r2SCAN meta-GGA gives TiNbMo2 (Fm-3m) an electron mean free path λ (300 K) of 4.436 nm.
r2SCAN meta-GGA predicts that MgSc (Pm-3m) (at the lattice parameters of MgLa) has an electron mean free path λ (300 K) of 3.806 nm.
r2SCAN meta-GGA predicts that TiW7 (Im-3m) has an electron mean free path λ (300 K) of 24.39 nm.
r2SCAN meta-GGA predicts that rock-salt lanthanum monosulfide (Fm-3m) has an electron mean free path λ (300 K) of 6.527 nm.
DFT (PBEsol) gives YB6 (Pm-3m) (at 5 GPa) (remark: doubtful) an electron mean free path λ (300 K) of 3.369 nm.
DFT (PBEsol) predicts that LiIn (Pm-3m) has an electron mean free path λ (300 K) of 9.282 nm.
DFT (PBEsol) predicts that ZrAl3 (Pm-3m) (on the lattice of ZrIr3) has an electron mean free path λ (300 K) of 14.87 nm.